Simulation summary

Ta5VRu2 (space group I4/mmm); r2SCAN+rVV10; frequency of ⁵¹V's highest NQR line: 0.79 MHz